{"compound": "In2Ga3As4Sb", "space_group": "Cm", "method": "PET-OMat-S (machine-learned potential)", "lowest zone-center optical phonon frequency (negative if imaginary) [1/cm]": 48.19}